First-principles data

With HSE06, we obtain for RuGa2 [Fddd, #70] (-2% biaxial strain in the (100) plane) a theoretical bandgap energy of 0.7 eV. Experiment gives unstrained RuGa2 (Fddd) a band gap of 0.42 eV (thermal gap).
Calculations on ZnO (zinc(II) oxide) [P3m1, #156] with LDA yield a theoretical bandgap energy of 0.7 eV. Experiment gives ZnO (P63mc) a band gap of 3.2 eV (300 K).
With r2SCAN+D4, we obtain for Rb2TeS2F4 [C2/m, #12] a volume per atom of 22 Å^3/atom.
Calculations on KCuH2 [I-42d, #122] with PET-MAD-S 1.6+D3(BJ) (machine-learned potential) yield a volume per atom of 13 Å^3/atom.